Q: What does PBEsol with a finer k-mesh on r2SCAN+rVV10 geometries give for a zero-bias MIM junction of FE Hf$_{0.5}$Zr$_{0.5}$O$_2$(001) (Pca2_1) with W(110) on both sides (8 cation planes thick, ordered alloy, at -1% biaxial strain, bcc W strained to fit the film, abrupt single-domain model, polarization counted from cubic fluorite) (remark: the same calculation in r2SCAN+rVV10 missed its lab check; includes any change in the interface's bonding)?
A: The electron barrier change ΔΦ$_n$ upon polarization switching (away from the electrode minus toward it) is -0.19 eV.

Task: estimate the r²SCAN result for a Ca–C defect pair (CaAl–CAl) in α-aluminium oxide [R-3c, No. 167] (charge 0, C1 symmetry, local vibrational mode: the 2nd highest of 3).
Answer: fractional contribution of the defect's carbon atom to the kinetic energy of the mode 0.71, fractional contribution to the kinetic energy of the mode from one oxygen atom located 1.29 Å from the defect carbon 0.16, fractional contribution to the kinetic energy of the mode from one oxygen atom located 1.33 Å from the defect carbon 0.07, fractional contribution to the kinetic energy of the mode from one oxygen atom located 1.25 Å from the defect carbon 0.03 and angle between the c axis and the displacement of the defect C atom 89 °

Task: estimate the PBEsol ΔSCF on r2SCAN+rVV10 geometries result for an In atom (in CH3In; bonded to C, and to 3 Ir of the surface) of reacted InMe3 (split into CH3In (on Ir) and 2 × CH3 (on Ir)) on Ir(111)-(2×2) with 0.25 ML of O in fcc sites (coverage 0.98 per nm²) (remark: its lab check passed, but had no case like this; its calibration, in a metal, may not carry over; other products may be lower).
Answer: binding energy of the In 3d5/2 photoemission line (zero at the Fermi level, calibrated using one measured line) 444.16 eV

Q: What does scalar-relativistic r2SCAN give for a free pair of neutral cobalt and mercury atoms (lowest electronic state found, positive if the Hg end is positive)?
A: The dipole moment at a separation of 1.4 Å is 0.40 D, the dipole moment at a separation of 1.5 Å is 0.47 D, the dipole moment at a separation of 1.6 Å is 0.29 D, the dipole moment at a separation of 1.8 Å is 0.18 D, the dipole moment at a separation of 2 Å is 0.19 D and the dipole moment at a separation of 2.2 Å is 0.22 D.